Simulation summary

crystal; space group; system; functional; remark; result
Hf4 Mo1; R3̄m, no. 166; lattice parameters set to Ta₄Mo values; HSE; -; bulk modulus 221 GPa
Ca2MgRu2; Immm; -; HSE; without LO-TO splitting; ω_max(Γ) 322 cm-1
Ag2 Be1 Ge1 S1 Te3; P1, no. 1; lattice parameters set to BeAg₂SnTe₃S values; r²SCANh; -; "calculated min. direct gap 1.326 eV; median of the optical transition energies 4.379 eV"
Br2 I2 O1 W1; P1̄, no. 2; P1̄-type order, 57% pairs of dissimilar atoms; r²SCAN+rVV10; -; heat of formation -1.05 eV atom⁻¹
Ag3 Cu1 Hg2 S8 Si2; P1, no. 1; pressurized to 1.5 GPa; PET-MAD-S 1.6 (machine-learned potential); -; mean atomic volume 21.1 Å³/atom
Ni3 Rh1; Pmmn, no. 59; -; PBEsol+DMFT; -; "maximum PM-phase persistent d-shell moment 0.294 μ_B; largest equal-time local magnetic moment of any d shell 1.237 μ_B; m*/m_band 1.821"
B2 Pb1 Se4; I422, no. 97; -; HSE; -; calculated E_g 2.53 eV
Al5Pt4Mn; P4/mmm; -; GGA-PBEsol; -; calculated E_g 0.00 eV